With PBEsol, we obtain for W randomly substituted for Ir in iridium (Fm-3m) (5.8 per 100 lattice sites) a shortest distance from W to the nearest W of 2.81 Å, a shortest distance from W to the nearest Ir of 2.63 Å and a shortest distance from Ir to the nearest Ir of 2.66 Å.